Calculated properties

With r2SCAN meta-GGA, we obtain for Mg-site Cd (next to 4 Pt and 4 Rh) in Mg3RhPt2 (space group #164) (1 in every 24 substituted) a substitution energy of 1.00 eV.
Calculations on Se-site Te in Mg6S5Se (space group #12) (1 in every 6 substituted) with r2SCAN+D4 (remark: doubtful: it includes the strain energy of another functional's geometry) yield a substitution energy of 1.60 eV.